Simulation summary

Crystal; Theory; Remark; Reaction energy with each species adsorbed separately [eV]
the reaction Cu(P(CH3)3)(Cp)* → Cu(cyclo[CCHCHCHCH])(P(CH3)3)* + H* on Cu(111); rev-vdW-DF2; "this method puts whole depositions too far uphill; an adsorbate's ring lies on the surface, and has nearly left its metal"; 0.07